Calculations on the gas-phase protonolysis TS for BCl(NH<sub>2</sub>)<sub>2</sub> + NH<sub>3</sub> → B(NH<sub>2</sub>)<sub>3</sub> + HCl (singlet reaction channel) with ωB97X-D3(BJ) yield a H-Cl distance (forming bond) of 2.02 Å and a H-Cl Mayer bond order (forming bond) of 0.21.

Calculations on a single tantalum adatom at a close-packed step of Pt(100) with PBEsol (remark: the adatom is metastable, as it's lower once it enters or rearranges the surface) yield an energy at the step's foot relative to the terrace of -0.488 eV.

With transition-state theory on rev-vdW-DF2//r2SCAN+rVV10, we obtain for the ligand transfer F* + Zn(CH3)2 → CH3* + ZnF(CH3), which hands CH3 to a top In atom (originally bonded to 3 O and 3 F) on bixbyite-structure In<sub>2</sub>O<sub>3</sub>(111) fluorinated to 3.4 F per nm² (lateral cell area of 1.78 nm²) (remark: r2SCAN+rVV10 missed its lab check on barriers; a higher saddle may lie on the way; the barrier may be largely the molecule's release from another site; the products lie above the transition state) a log10 of the rate of crossing the barrier in s⁻¹ (from the gas at 1 Torr, per free site, 150 °C) of -5.2, a log10 of the rate of crossing the barrier in s⁻¹ (from the gas at 1 Torr, per free site, 250 °C) of -4.0 and a log10 of the rate of crossing the barrier in s⁻¹ (from the gas at 1 Torr, per free site, 350 °C) of -3.1.

With r²SCAN, we obtain for an O vacancy holding one H in amorphous In-Sn-Zn oxide (In:Sn:Zn = 4:1:1) (charge +1, with H bonded to In at 2.16 Å, In at 2.20 Å, Sn at 2.21 Å, and 2.63 Å from the nearest O) (remark: a learned potential made the glass; this method's wavenumbers just missed their lab check) a highest harmonic wavenumber of H of 950 cm-1 and a Bader charge of H of -0.52 e.

With LAK with a full core hole on r2SCAN geometries, we obtain for a hydroxyl's O at interstitial H (charge +1) in amorphous In-Ga-Zn oxide (In:Ga:Zn = 2:1:3) (remark: such values missed their lab check; a learned potential made the glass; some sites include a lasting rearrangement of the glass) a scatter (1σ) of the shift of the centroid of the O K-edge absorption (over 29 sites) of 0.25 eV, a shift of the centroid of the O K-edge absorption (relative to the same atom without the defect, mean over the 8 sites where it's bonded to 2 In and 1 Zn) of 1.02 eV, a shift of the centroid of the O K-edge absorption (relative to the same atom without the defect, mean over the 3 sites where it's bonded to 3 In) of 1.12 eV, a shift of the centroid of the O K-edge absorption (relative to the same atom without the defect, mean over the 5 sites where it's bonded to 1 In, 1 Ga and 1 Zn) of 0.83 eV, a shift of the centroid of the O K-edge absorption (relative to the same atom without the defect, mean over the 5 sites where it's bonded to 1 In and 2 Zn) of 1.18 eV and a shift of the centroid of the O K-edge absorption (relative to the same atom without the defect, mean over the 5 sites where it's bonded to 3 Zn) of 0.93 eV.

Calculations on a (001)-oriented anatase TiO<sub>2</sub>/SnO<sub>2</sub> superlattice (5/1 cation-layer stacking, stress-free) with r2SCAN+rVV10 (remark: not checked against measurements) yield an energy relative to 0.833 anatase TiO2 + 0.167 rutile SnO2 of 95.5 meV per formula unit.

Calculations on the step in which adsorbed cyclo[CH(SiCl<sub>3</sub>)CHCHCHCH] gives up Cl to the Si/Ti-terminated TiSi<sub>2</sub>(131) surface of the C54 phase (axes a < b < c), leaving cyclo[CH(SiCl<sub>2</sub>)CHCHCHCH]* with rev-vdW-DF2 (remark: this method missed its lab check) yield an activation barrier from the adsorbed reactant of 0.49 eV and an energy of the transition state relative to the gas-phase reactant of -1.41 eV.

Calculations on the recoil ejection of SiCl from the surface of initially bare Si(100), with buckled dimers (p(2×2)), then modified (added HCl: 1.7 per nm²) (kick along the outward normal to the group SiCl as a whole, which has 3 Si-Si bonds to the surface and whose Si lies 1.94 Å below the highest atom, 1.18 nm² cell at 0 K) with RPBE on r2SCAN geometries (remark: the same calculation in r2SCAN missed its lab check on differences between elements' cohesive energies) yield a frozen-atom removal energy (to take neutral SiCl far away with every atom frozen) of 5.31 eV.

Calculations on the reaction Ru(chd)(CO)3* + O* → Ru(cyclo[CH2CHCHCHCHCH])(CO)3* + OH* on Ru(10-15) precovered with 5.9 O per nm² (1.69 nm² cell, chd: 1,3-cyclohexadiene) with rev-vdW-DF2 (remark: this method missed its lab check on clean surfaces' barriers; a ligand is bound by another atom than usual; the layer rearranges into a higher form than its reference, and a lower one may exist; an adsorbed state may be short-lived; the search may have missed a lower arrangement of the layer) yield an activation barrier from the separately adsorbed reactants of 1.27 eV.

Calculations on B substituting for Si near the interface of nitrided SiO<sub>2</sub> with 4H-SiC(11-20) (interface 1, depth 1.9 Å on the 4H-SiC side) with TASK (remark: one site in one model; one charge is only metastable; the same calculation in HSE06 missed its lab check) yield a transition level above valence band of 4H-SiC (+1/0) of -0.46 eV.

Calculations on Cl on Se's site in 2H-WSe2 (space group P63/mmc) (net spin 0 μB at charge +1 and 1 μB at charge 0) with HISS + one-dimensional multiphonon theory with HSE06 coupling (remark: the carrier changes its orbital on the way; such values missed their lab check badly, and real capture can be far faster) yield a direct multiphonon capture cross-section at 300 K (hole capture at charge 0) of 2.1e-21 cm².

Calculations on the recoil ejection of AlF from the surface of (100) surface of aluminum, initially bare, with 9.4 fluorine atoms added per square nanometer (AlF launched outward along the surface normal with 10.63 eV, all its atoms at one velocity, 4 Al-F surface bonds, Al 2.09 Å below the highest atom, 1.27 nm² cell at 0 K, single run, the outgoing fragment being the kicked atoms with any ligands still hanging on, minus any that broke away) with r2SCAN molecular dynamics (remark: may be off, as the trajectory didn't conserve energy well) yield a greatest force pulling the departing fragment back of 6.19 eV/Å and a rise of the departing fragment at the greatest force of 0.78 Å.

Calculations on the fourth transition state in the aqueous cleavage of the Si-Si bond of SiHF2-SiH3 (a cluster model of silicon) by HF2⁻ with NH4⁺ (3 further explicit waters, etchant at 1 mol/L, its parts already together, associative path; at this point: 2 H transfers) with B3LYP-D4/C-PCM yield a Si-Si distance (bond to the leaving group) of 5.332 Å and a magnitude of the imaginary frequency of 716 cm-1.

Calculations on sulfur on the carbon site complexed with a vacant silicon site in 4H-silicon carbide (4H polytype, charge 0, spin 1, on the hexagonal site of C and the hexagonal site of Si, about Cs symmetry, nucleus: Si with 4 C at 1.82 to 1.92 Å, 3.69 Å from the atom with the most spin, mean of 2 alike) with PBEsol on HSE06 geometries (remark: the isotropic part lacks core polarization) yield an isotropic ²⁹Si hyperfine coupling a of 7.72 MHz and an axial ²⁹Si hyperfine coupling b (A∥ = a + 2b) of -0.46 MHz.

Calculations on an In atom (neighbours O at 2.05, 2.09, 2.10, 2.14 and 2.40 Å; nearest metal Zn at 2.95 Å; 3.5 Å from the defect) at interstitial H (charge +1; as a hydroxyl; nearest metals Zn at 2.4 Å, In at 2.6 Å, In at 2.8 Å, In at 2.8 Å and In at 3.4 Å) in amorphous In-Zn oxide (In:Zn = 2:1) with r2SCAN ΔSCF (remark: not checked against measurements; a learned potential made the glass; includes a lasting rearrangement of the glass; without the cell's charged background, about 0.2 eV higher per unit of positive charge) yield a core-level In 3d binding-energy shift (relative to its element's mean in the defect-free film) of 0.16 eV.

Calculations on a •N≡Ga3 dangling bond with an added H, near the interface of HfO<sub>2</sub> on GaN(0001) (1.2 Å deep in GaN, interface 2, N-face (000-1) GaN/HfO<sub>2</sub>) with r²SCAN (remark: one site in one model; this method missed its lab check) yield a N-H bond length (charge state 0) of 1.025 Å, a harmonic N-H stretch wavenumber (charge state 0) of 3347 cm-1, an anharmonic N-H stretch wavenumber (charge state 0) of 3175 cm-1, a harmonic N-D stretch wavenumber (charge state 0) of 2446 cm-1 and an anharmonic N-D stretch wavenumber (charge state 0) of 2353 cm-1.

With r²SCAN, we obtain for polar o-Hf<sub>0.5</sub>Zr<sub>0.5</sub>O<sub>2</sub> co-doped on the cation sublattice with Ge (3.12%) and Ce (3.12%) (σ = 0, single SQS configuration, Hf<sub>15</sub>Zr<sub>15</sub>GeCeO<sub>64</sub>) (remark: not checked against measurements) a mean optical permittivity of 4.92.

Calculations on a Si vacancy close to the SiO<sub>2</sub>/strained Si<sub>0.5</sub>Ge<sub>0.5</sub>(001) interface (in-plane lattice constant of Si) (d = 7.9 Å from interface 1 into Si<sub>0.5</sub>Ge<sub>0.5</sub>, Ge_2Si_2 coordination, Fermi level at the Si<sub>0.5</sub>Ge<sub>0.5</sub> valence-band maximum, Si reference) with HISS (remark: one site in one model; the defect moves or rebonds away from this site; not checked against measurements) yield a formation energy (charge -3) of 6.36 eV.

Calculations on interstitial H in a non-crystalline In-Si-Zn mixed oxide (In:Si:Zn = 3:1:2 by moles of metal) (q = +1, H attached to an O that binds In at 2.10 Å and 2.16 Å, with the second-nearest O 1.99 Å from H) with r²SCAN (remark: a learned potential made the glass; this method's wavenumbers just missed their lab check) yield a harmonic O-H stretch wavenumber of 3424 cm-1, a O-H bond length of 0.982 Å and a Bader charge of H of 0.60 e.

Calculations on an ordered monolayer of the thiol C7H8S (R-SH → RS* + ½ H2, R = benzyl) on clean Rh(111) (areal density 4.02 nm⁻², 2-molecule supercell) with optB88-vdW on rev-vdW-DF2 geometries (remark: not checked against measurements; noisy by about 0.05 eV) yield a work function of the uncoated surface of 5.45 eV.

Calculations on the bond-breaking step Si(CH3)2* → SiCH3* + CH3* on η2-CuAl(001) (b < c < a) terminated in Al/Cu with r2SCAN+rVV10//rev-vdW-DF2 (remark: the same calculation in rev-vdW-DF2 missed its lab check) yield an activation barrier from the adsorbed reactant of 0.68 eV.

With LAK on r2SCAN geometries, we obtain for a Ga atom (bonded to 4 O; 3.60 Å from the defect) at interstitial H (charge -1; as a hydroxyl; nearest metals Ga at 2.4 Å, Ga at 2.5 Å, Ga at 2.6 Å, Ga at 2.6 Å and Ga at 2.9 Å) in amorphous Ga-Zn oxide (Ga:Zn = 5:1) (remark: such values missed their lab check; a learned potential made the glass; metals trap two of the electrons; includes a lasting rearrangement of the glass) a quadrupole coupling C_Q of ⁷¹Ga of 18.4 MHz.

With r2SCAN molecular dynamics, we obtain for a recoiling Ga atom in GaN (space group P63mc) (wurtzite structure, bonded to 4 N, 192-atom cell at 0 K, kicked about 3° off the line of one of its bonds, towards that neighbour, 3° from pointing at a bonded neighbour, 108° from the c axis, on a line that passes 0.1 Å from the N atom 1.9 Å ahead, one trajectory after a recoil of 27.1 eV) a time of the highest potential energy of 103.2 fs, a distance of the struck atom from its site (at the highest potential energy) of 2.41 Å, a closest Ga-Ga approach in the cell of 2.07 Å, a closest Ga-N approach in the cell of 1.42 Å and a closest N-N approach in the cell of 1.18 Å.

With r²SCAN, we obtain for interstitial O near the interface of Hf0.5Zr0.5O2/SiO2 on Si(001) (6.5 Å into the Si from interface 1, the upper (001) face of Si against SiO2, bonded to 2 Si at charge 0) (remark: one site in one model; shallow levels aren't counted) a stable charge across the gap of Si of 0.00 e.

Calculations on a Zn atom (bonded to 4 O; 3.67 Å from the defect) at an O vacancy (charge +2; the missing O was bonded to 2 In and 1 Ga; nearest metals In at 2.3 Å, Ga at 2.7 Å, In at 2.8 Å, Ga at 3.1 Å and Ga at 3.3 Å) in a-InGaZnO (In:Ga:Zn = 1:4:1) with r²SCAN (remark: such values missed their lab check; a learned potential made the glass) yield a quadrupole coupling C_Q of ⁶⁷Zn of 27.6 MHz and a field-gradient asymmetry η of 0.82.

Calculations on silicon on the indium site complexed with an interstitial hydrogen atom in ZB indium(III) phosphide (charge +1, spin 1/2, about C3v symmetry, nucleus: P with 1 H at 1.58 Å and 3 In at 2.55 Å, with the most spin) with r2SCAN on HSE06 geometries (remark: this charge is never the stable one) yield a net spin on the atom (in its Voronoi cell) of 0.301 electrons.

Calculations on F diffusion along the coincidence interface of Ir(111) with O-terminated α-quartz SiO2(0001) (matched at 13:4 surface cells, rotated by 13.9°, SiO2 strained by -0.4% and -0.4%) with r²SCAN (remark: this method missed its lab check; an idealized interface; metastable, as the host can rebuild around the defect; some host atoms leave their sites in the lowest form; the defect probably lies lower away from the interface) yield an activation energy including any defect formation (along [-101]) of 1.29 eV, an activation energy including any defect formation (along [1-21]) of 1.29 eV, an activation energy in the easiest direction minus the bulk's of -1.65 eV and an activation energy in the easiest direction minus the bulk's, plus the segregation energy of -5.65 eV.

Calculations on a Cl atom (in ClMo; bonded to Mo, and to 3 Ta of the surface) of reacted MoO2Cl2 (split into ClMo (on Ta), 2 × O (on Ta) and Cl (on Ta)) on bare θ-TaN(0001), ending in Ta (areal coverage of 1.12 per square nanometer) with PBEsol ΔSCF on r2SCAN+rVV10 geometries (remark: its lab check passed, but had no case like this; the surface is metastable, as it has a lower form; other products may be lower) yield a core-level Cl 2p3/2 binding energy (from the Fermi level, calibrated to one measured line) of 200.63 eV.

With harmonic transition-state theory on rev-vdW-DF2, we obtain for the reaction SiH<sub>3</sub>N(CH<sub>3</sub>)<sub>2</sub>* → N(CH<sub>3</sub>)<sub>2</sub>* + SiH<sub>3</sub>* on Si-terminated tetragonal MoSi<sub>2</sub>(112) precovered with 6.5 Br per nm² (simulation cell of 1.24 nm² in the surface plane) (remark: this method missed its lab check on clean surfaces' barriers; the surface itself rearranges; the layer rearranges into a higher form than its reference, and a lower one may exist; the layer has a lower arrangement that the search missed; the barrier may be too high, as the path starts above the reactants' lowest state; may be too fast, as any rise to the separated fragments isn't counted) a log10 of the forward rate constant in s⁻¹ (200 °C) of -6.2, a log10 of the forward rate constant in s⁻¹ (300 °C) of -2.9 and a log10 of the forward rate constant in s⁻¹ (400 °C) of -0.6.

Calculations on the gas-phase protolysis MoHCp(CO)3 + HCOOH → Mo(HCOO)Cp(CO)3 + H2 with PBE0-D3(BJ)//ωB97X-D3(BJ) (remark: the same calculation in ωB97M-V missed its lab check on activation energies) yield an activation enthalpy at 298 K (from separated reactants, singlet path) of 174.4 kJ/mol.

Calculations on (Be, Ti) co-doped layered hexagonal AlN with 25% Be and 25% Ti on the cation sites, layers held flat (σ = 0, single SQS configuration, Al<sub>24</sub>Be<sub>12</sub>Ti<sub>12</sub>N<sub>48</sub>) with r2SCAN+rVV10 (remark: not checked against measurements) yield an energy relative to the wurtzite phase of 104.6 meV per formula unit.

With r2SCAN on r2SCAN+rVV10 geometries, we obtain for a Cl atom (bonded to Cl, and to O and Hf of the surface) of intact adsorbed Cl2 on clean m-HfO<sub>2</sub>(001) (areal coverage of 0.95 per square nanometer) (remark: the surface is metastable, as it has a lower form; partly dissociated, with a bond stretched by over 18%; at best metastable, as a reacted form is lower; a bond of the surface opens) a Bader charge of Cl (ground state) of 0.04 e.